{"compound": "Hf2MoSi2", "space_group": "P4/mbm", "system": "(100) surface, 9.9 Å film", "method": "DFT-r2SCAN", "mean nearest-neighbour (NN) spacing [angstrom]": 2.554, "distance between the top and bottom atomic planes of the slab [angstrom]": 8.634, "minimum interatomic distance [angstrom]": 2.407}
{"compound": "(110)-oriented Na2KP surface", "space_group": "Fm-3m", "system": "thickness t = 10.1 Å", "method": "DFT-HSE06", "mean nearest-neighbour (NN) spacing [angstrom]": 2.976, "distance between the top and bottom atomic planes of the slab [angstrom]": 10.26, "minimum interatomic distance [angstrom]": 2.813}
{"compound": "CdHg4Se3Te2", "space_group": "Imm2", "system": "(100) surface, 4.5 Å film", "method": "DFT-r2SCAN", "mean nearest-neighbour (NN) spacing [angstrom]": 2.633, "distance between the top and bottom atomic planes of the slab [angstrom]": 3.377, "minimum interatomic distance [angstrom]": 2.575}
{"compound": "(100)-oriented Sn6Au2Mn surface", "space_group": "Immm", "system": "thickness t = 9.0 Å", "method": "DFT-r2SCAN", "mean nearest-neighbour (NN) spacing [angstrom]": 2.808, "distance between the top and bottom atomic planes of the slab [angstrom]": 6.889, "minimum interatomic distance [angstrom]": 2.759}
{"compound": "(001)-oriented NiInO3 surface", "space_group": "Pnma", "system": "thickness t = 10.2 Å", "method": "DFT-r2SCAN", "mean nearest-neighbour (NN) spacing [angstrom]": 1.952, "distance between the top and bottom atomic planes of the slab [angstrom]": 9.302, "minimum interatomic distance [angstrom]": 1.874}
{"compound": "(101)-oriented Bi2NiZr4 surface", "space_group": "I4/mcm", "system": "thickness t = 9.2 Å", "method": "DFT-r2SCAN", "mean nearest-neighbour (NN) spacing [angstrom]": 2.704, "distance between the top and bottom atomic planes of the slab [angstrom]": 8.189, "minimum interatomic distance [angstrom]": 2.462}
{"compound": "(010)-oriented Ag2Te2S surface", "space_group": "C2/m", "system": "thickness t = 6.4 Å", "method": "DFT-PBEsol", "mean nearest-neighbour (NN) spacing [angstrom]": 2.502, "distance between the top and bottom atomic planes of the slab [angstrom]": 5.320, "minimum interatomic distance [angstrom]": 2.361}
{"compound": "(110)-oriented ordered Sr0.5Ca1.5Ge surface", "space_group": "Pmc2_1", "system": "thickness t = 12.8 Å", "method": "DFT-r2SCAN", "mean nearest-neighbour (NN) spacing [angstrom]": 3.029, "distance between the top and bottom atomic planes of the slab [angstrom]": 11.88, "minimum interatomic distance [angstrom]": 2.947}
{"compound": "(10-10)-oriented Al3IrRu2Sc3 surface", "space_group": "P-62m", "system": "thickness t = 17.6 Å", "method": "DFT-r2SCAN", "mean nearest-neighbour (NN) spacing [angstrom]": 2.591, "distance between the top and bottom atomic planes of the slab [angstrom]": 16.16, "minimum interatomic distance [angstrom]": 2.475}
{"compound": "SbP", "space_group": "R3m", "system": "sheet, 5 layers", "method": "r²SCAN+D3(BJ)", "mean nearest-neighbour (NN) spacing [angstrom]": 2.605, "thickness excluding van der Waals radii [angstrom]": 15.47, "mean layer spacing [angstrom]": 3.532}
{"compound": "(100)-oriented Sc2YSb3 surface", "space_group": "I4/mmm", "system": "thickness t = 6.3 Å", "method": "DFT-r2SCAN", "mean nearest-neighbour (NN) spacing [angstrom]": 2.923, "distance between the top and bottom atomic planes of the slab [angstrom]": 4.684, "minimum interatomic distance [angstrom]": 2.847}
{"compound": "Pt2FeTi", "system": "(100) thin film, ~8 Å thick ({110} of the parent tetragonal lattice), outermost Fe replaced by Mn", "method": "DFT-PBEsol", "remark": "doubtful", "mean nearest-neighbour (NN) spacing [angstrom]": 2.636, "thickness excluding van der Waals radii [angstrom]": 6.359, "nearest-neighbor distance between a substituted site and the rest of the film [angstrom]": 2.681}